Calculated properties

| Compound | Symmetry | Case | Method | Total spin magnetic moment of the cell [μ_B] | Maximum atom-resolved spin moment [μ_B] |
|---|---|---|---|---|---|
| KBe2BO3F2 | R32, No. 155 | Cl_O, site fraction 1/12 | r²SCAN+D3(BJ) | 1 | 0.122 |